Simulation summary

According to DFT (r2SCAN), Ti8CoGa2 [Immm, orthorhombic] has a mean Bader effective charge QB of Ti of 0.75 e, a mean Bader effective charge QB of Co of -2.36 e and a mean Bader effective charge QB of Ga of -1.80 e.
According to r2SCAN+U+rVV10, Na2MnCl5 [Cmcm] has a calculated lowest direct bandgap of 1.33 eV.
At the DFT (r2SCAN) level, ScTaP [Pnma, orthorhombic] shows a Bader volume averaged over Sc sites of 11.0 Å3, a Bader volume averaged over Ta sites of 18.5 Å3 and a Bader volume averaged over P sites of 21.2 Å3.
At the r2SCAN+rVV10 level, NpOCl4 [I4/m] shows a Bader volume averaged over Np sites of 15.4 Å3, a Bader volume averaged over O sites of 15.1 Å3 and a Bader volume averaged over Cl sites of 31.2 Å3.
At the r2SCAN+U level, Tl2MnGeF6 [Fm-3m] shows a convex hull distance ΔE_hull of 139 meV/atom, a D_calc of 6.63 g/cm3 and an E_form (SOC) of -2.225 eV per atom.
At the DFT (r2SCAN) level, Ag2Al13 [P-1, triclinic] shows an ε″ (interband, 3 eV) of 9.6 and an ε″ (interband, 5 eV) of 1.9.
According to DFT (r2SCAN), CuPtWO6 [Pc, monoclinic] has a Pugh ratio (K/G) of 2.93, a speed of longitudinal sound waves of 5.76 km s⁻¹, a transverse sound velocity of 2.79 km s⁻¹, a Debye-averaged speed of sound of 3.13 km s⁻¹, a Debye temperature θD of 421 K and a glass limit of κ_lat of 1.3 W m⁻¹ K⁻¹.
According to r2SCAN+rVV10, CuSbSe3 [Cmc21] has an orbital-resolved DOS at EF for Cu 3d (eV⁻¹ per Cu atom) of 0.73, an orbital-resolved DOS at EF for Sb 5s (eV⁻¹ per Sb atom) of 0.17, an orbital-resolved DOS at EF for Sb 5p (eV⁻¹ per Sb atom) of 0.12 and an orbital-resolved DOS at EF for Se 4p (eV⁻¹ per Se atom) of 0.80.
At the DFT (r2SCAN) level, TiTaNbRh [P4mm] shows an intensity reflection coefficient at 450 nm of 49 %, an intensity reflection coefficient at 550 nm of 58 %, an intensity reflection coefficient at 633 nm of 63 % and an intensity reflection coefficient at 650 nm of 64 %.
According to DFT (r2SCAN), RuAl3 [Cmcm, orthorhombic] has a Drude plasma energy ħΩ_p of 4.21 eV, an RMS Fermi velocity of 5.24 ×10⁵ m/s, a product of electrical resistivity ρ and carrier mean free path λ of 16.8 ×10⁻¹⁶ Ω m², an ωp,min of 2.73 eV, a max. plasma freq. of 5.50 eV and a product of resistivity and electron mean free path along the most favourable axis of 10.0 ×10⁻¹⁶ Ω m².
According to r2SCAN+rVV10, LiSrYSe3 [C2/m, monoclinic] has an Y 4d orbital occupancy per atom of 1.8, a Se 4p orbital occupancy per atom of 5.1 and a barycentre of the filled part of the Se 4p band referenced to the valence band edge Ev of -1.79 eV.
According to DFT (r2SCAN), V2MnRu5 [I4/mmm] has a V 3d orbital occupancy per atom of 3.8, an occupied V 3d band centre relative to EF of -2.04 eV, a Mn 3d orbital occupancy per atom of 5.6, an occupied Mn 3d band centre relative to EF of -2.76 eV, a Ru 4d orbital occupancy per atom of 7.3 and an occupied Ru 4d band centre relative to EF of -2.84 eV.
At the r2SCAN+rVV10 level, Ca2InSbP [P21/m, monoclinic] shows a Vzz(In) of -5.97 ×10²¹ V/m², an asymmetry parameter of the electric field gradient at In of 0.31, an abs(CQ) for In of 111 MHz, a highest zero-field quadrupole resonance frequency of the In nuclei of 18.4 MHz, a Vzz(Sb) of -29.8 ×10²¹ V/m² and an asymmetry parameter of the electric field gradient at Sb of 0.54.
At the DFT (r2SCAN) level, SrCa3Sn4O12 [Pm] shows a volume per atom of 13 A^3/atom.
According to DFT (r2SCAN), BiPaO4 [I41/amd, tetragonal] has a volume per atom of 14 A^3/atom.
According to r2SCAN+U, CaLaBiFeO6 [Pc, monoclinic] has a C44 of 71.9 GPa, a C55 of 55.4 GPa, a C66 of 60.7 GPa, a C15 of 1.3 GPa, a C25 of 13.5 GPa and a C35 of -12.7 GPa.
At the DFT (r2SCAN) level, Hf4CuIn [P4/mmm, tetragonal] shows a total DOS at the Fermi energy calculated with SOC of 0.67 per eV per atom.
According to DFT (r2SCAN), Ca2CuSi [Amm2, orthorhombic] has a mean Bader effective charge QB of Ca of 1.33 e, a mean Bader effective charge QB of Cu of -1.21 e and a mean Bader effective charge QB of Si of -1.45 e.
At the DFT (r2SCAN) level, SrCa2LaCo [P4/mmm, tetragonal] shows a width of the photon-energy range with hyperbolic dispersion of 0.00 eV and an interband ε2 averaged over 800–2500 nm of 25.
According to DFT (r2SCAN), monoclinic Gd2W3O12 has a m(Gd) of 6.88 μ_B.
According to DFT (r2SCAN), V12Ge3As [Pmmm] has an ε″ (interband, 3 eV) of 21 and an ε″ (interband, 5 eV) of 8.0.
At the r2SCAN+rVV10 level, La8As3PSe4 [R-3m, rhombohedral] shows a Drude plasma energy ħΩ_p of 3.89 eV, an RMS Fermi velocity of 6.48 ×10⁵ m/s, a product of electrical resistivity ρ and carrier mean free path λ of 22.2 ×10⁻¹⁶ Ω m², an ωp,min of 3.77 eV, a max. plasma freq. of 3.94 eV and a product of resistivity and electron mean free path along the most favourable axis of 21.8 ×10⁻¹⁶ Ω m².
At the DFT (r2SCAN) level, the 151Eu Mössbauer spectrum of Eu2Sn3O8 [C2/m, monoclinic] shows a chemical isomer shift of europium with respect to EuF3 of -10.0 mm/s, a Eu Mössbauer quadrupole coupling constant e²qQ of -12.95 mm/s, a Vzz(Eu) of -10.3 ×10²¹ V/m² and an asymmetry parameter of the electric field gradient at Eu of 0.17.
At the DFT (r2SCAN) level, ScHfRhCu [F-43m] shows an ε″ (interband, 3 eV) of 7.8 and an ε″ (interband, 5 eV) of 11.